Task: estimate the DFT-r2SCAN result for MgAgGa4 in F-43m.
Answer: EFG Vzz (Mg) 0.00 ×10²¹ V/m², EFG Vzz (Ag) 0.00 ×10²¹ V/m², EFG Vzz (Ga) -1.13 ×10²¹ V/m², η of the EFG at Ga 0.00, absolute value of the nuclear quadrupole coupling constant of gallium 4.67 MHz and highest zero-field quadrupole resonance frequency of the Ga nuclei 2.33 MHz